DFT results

At the r2SCAN level, NiRhTe in F-43m shows a density of states within about 0.2 eV of the Fermi level of 1.046 states/eV per atom, a mean Fermi velocity of 3.951 10⁵ m/s, an elastic constant C11 of 139.5 GPa, an elastic constant C12 of 144.6 GPa and an elastic constant C44 of -5.23 GPa. According to rVV10, MoW3Se7Te in P3m1 has a volume of 22 Å³/atom. At the revTPSS level, MgPtNiIn in F-43m (P = 8 GPa) shows a computed band gap of 0.0 eV. According to GLLB-SC, TiSiC2 in P63mc has a mean electron effective mass of 0.76 m_e.